Computed values

Compound & System & Functional & Remark & Result \\
\hline
bare anatase TiO2(101) & Cl atom (bonded to 3 F, and to O of the surface) of intact adsorbed ClF3, coverage 0.86 per nm² & HSE06 ΔSCF on r2SCAN+rVV10 geometries & not checked against measurements; at best metastable, as a reacted form is lower; less sure, as electrons probably drifted into a level that the hole pulls down & core-level Cl 2p3/2 binding-energy shift (relative to Cl bonded to 3 F in gaseous ClF3) -2.86 eV \\
cubic diamond (C) & sulfur at a substitutional site complexed with nitrogen at a substitutional site, charge +2, spin 1/2, about C3v symmetry, nucleus: C with 4 C at 1.53 to 1.55 Å, 3.17 Å from the atom with the most spin, mean of 6 alike & PBEsol on HSE06 geometries & - & isotropic ¹³C hyperfine coupling a 6.84 MHz; axial ¹³C hyperfine coupling b (A∥ = a + 2b) 0.81 MHz; net spin on the atom (in its Voronoi cell) 0.005 electrons \\
hydroxylated α-cristobalite SiO$_{2}$(101) (4.9 OH/nm², single silanols) & etch step (*O)SiF2(CH3) + HF(g) + NH3(g) → *OH + NH3(g) + SiF3(CH3)(g) (HF breaking the last Si-O back bond, with NH3 as the proton's relay), 1.63 nm² supercell & rev-vdW-DF2//r2SCAN+rVV10 & r2SCAN+rVV10 missed its lab check on barriers; a barrierless path may exist; a higher saddle may lie on the way; the saddle covers only a later part of the step & transition-state energy (relative to the separated reactants) -0.97 eV \\
interstitial H near the HfO$_{2}$/GaN(0001) interface & 1.2 Å into the GaN from interface 1, the Ga face, (0001), of GaN against HfO2, bonded to 1 N at charge +1, bonded to 1 Ga + 1 Hf at charge -1 & TASK & one site in one model; includes a wider rearrangement of the stack; the H stays a proton, with its electrons on the stack's own atoms; its depth differs with its charge; the same calculation in HSE06 missed its lab check & effective correlation energy U (charge 0) -2.06 eV \\